First-principles data

YSc₃Se₆ (space group P2₁/m), manganese dopant on a scandium site, crystallographic site 2e, x/a = 0.71, y/b = 0.25, z/c = 0.98 by r²SCAN with HSE06 band edges -> (+1/0) defect level above the top of the valence band 0.19 eV, (+1/0) defect level below the bottom of the conduction band 0.98 eV